Computed values

We ran r2SCAN-D4//ωB97X-D3(BJ) on the gas-phase dissociation Ge(OH)(OiPr) → Ge(OiPr) + OH (remark: not checked against measurements) and found that its BDE at 0 K is 4.43 eV.
When the gas-phase dipolar dissociation e⁻ + PtBr(CO)<sub>2</sub> → PtBr(CO)⁻ + CO⁺ + e⁻ is calculated with B2GP-PLYP-D3(BJ)//ωB97X-D3(BJ) (remark: not checked against measurements), the thermochemical threshold at 0 K is 11.35 eV.
When the product complex of the gas-phase ligand exchange RhCl(CO)2 + Al(N(CH3)2)3 → Rh(N(CH3)2)(CO)2 + Al(N(CH3)2)2Cl (singlet state) is calculated with ωB97X-D3(BJ), the S − ΣS(free reactants) at 298 K, 1 bar is -215.4 J/(mol K), the Rh–N bond length (additional bond between the reactants) is 2.13 Å, the Mayer bond order of the extra rhodium–nitrogen bond connecting the two reactant fragments is 0.39 and the Hirshfeld partial charge summed over the first reactant's atoms is -0.05 e.
When an In atom (bonded to 5 O; 3.68 Å from the defect) at an O vacancy holding one H (charge -1; as H on metal; the missing O was bonded to 3 In and 1 Ga; nearest metals In at 1.6 Å, In at 1.8 Å, In at 2.2 Å, Zn at 3.5 Å and Ga at 3.6 Å) in amorphous InGaZnO4 is calculated with DFT (r2SCAN) (remark: not checked against measurements; a learned potential made the glass; metals trap two of the electrons, and in HSE06 such forms are almost never as stable as charge +1; without the cell's charged background, about 0.2 eV higher per unit of positive charge; with the core hole its sign may differ), the In 1s binding energy shift without final-state effects, relative to the In average in the defect-free film is 0.10 eV and the initial-state In 1s core-level binding energy shift relative to the same atom in the defect-free structure is -0.10 eV.
We ran r2SCAN ΔSCF on r2SCAN+rVV10 geometries on a surface Ta atom (bonded to 5 N, and to F of the adsorbate; 0.5 Å below the adsorbate-free surface's top heavy atom; one of 2 alike) beside reacted CF4 (split into CF2 (on Ta) and 2 × F (on Ta)) on clean (100) facet of the cubic polymorph of TaN (distorted structure) (adsorbed at a surface density of 0.65 × 10¹⁴ per cm²) (remark: its lab check passed, but had no case like this; the thin slab distorts; the surface is metastable, as it has a lower form; the slab is probably too thin, so it may be 0.4 eV off; other products may be lower) and found that its ΔBE(Ta 4f7/2) vs. the substrate peak is 0.35 eV, its Ta 4f7/2 core-level shift excluding final-state screening, relative to the same line of the substrate is 0.13 eV and its core-hole screening contribution to the Ta 4f7/2 BE shift relative to the substrate signal is 0.22 eV.
We ran r2SCAN+rVV10 on Mo(CO)6 adsorbed on a full inhibitor layer of hexafluoroacetylacetone (enol) (bound by Hhfac + NH2* → C5HO2F6* + NH3; 1.7 per nm²) on amorphous Si3N4 with 4.3 NH2 and 4.3 NH per nm² (1.16 nm² cell) (remark: not checked against measurements; one patch of a glass that a learned potential made; the slab has a lower form) and found that its adsorption energy for molecular (undissociated) adsorption, negative if favorable is -0.53 eV.
When the gas-phase reaction AlMe2Cl(NMe3) → AlMe2Cl + NMe3 is calculated with a collision-limit estimate on r2SCAN-D4//PBE0-D3(BJ) (remark: not checked against measurements), the upper limit of log10 k∞ (k∞ in s⁻¹) at 200 °C is 4.4, the upper limit of log10 k∞ (k∞ in s⁻¹) at 300 °C is 6.9 and the upper limit of log10 k∞ (k∞ in s⁻¹) at 400 °C is 8.6.
We ran r2SCAN+rVV10//rev-vdW-DF2 on the reaction SiH4* → SiH3* + H* on Mo(110) (remark: the same calculation in rev-vdW-DF2 missed its lab check; it probably has a faster way to split; no saddle was found on the path) and found that its maximum energy along the proposed reaction path, relative to the adsorbed reactant is 0.00 eV and its E<sub>max</sub>(proposed path) − E(gas-phase reactant) is -2.78 eV.
When the gas-phase dissociation ZnMe(tBu) → ZnMe + tBu is calculated with B2GP-PLYP-D3(BJ)//ωB97X-D3(BJ) (remark: not checked against measurements), the BDE at 0 K is 2.53 eV.
We ran HSE06-D3//r2SCAN+rVV10 on HF/Si(111):Cl, with each top-layer Si bonded to a single Cl (not dissociated, surface concentration 0.87E14 cm-2) (remark: not checked against measurements) and found that its adsorption energy, defined as E(adsorbate/surface) − E(surface) − E(free adsorbate) is -0.13 eV.
When tetragonal (P42/nmc) ZrO<sub>2</sub> co-doped with 3.12 at.% Ga and 3.12 at.% Nb (cation basis) (zero external stress, random alloy modelled by one Zr<sub>30</sub>GaNbO<sub>64</sub> SQS) is calculated with r2SCAN+rVV10, the density is 6.078 g/cm³ and the effective polar optical phonon frequency is 205 cm^-1.
When monoclinic HfO<sub>2</sub> (P21/c) alloyed with Ti at 3.12% of the metal sites (zero external stress, random alloy modelled by one Hf<sub>31</sub>TiO<sub>64</sub> SQS) is calculated with r2SCAN+rVV10, the average dynamical charge of Ti, Born (transverse) is 5.08 e, the average dynamical charge of Hf, Born (transverse) is 5.15 e and the average dynamical charge of O, Born (transverse) is -2.57 e.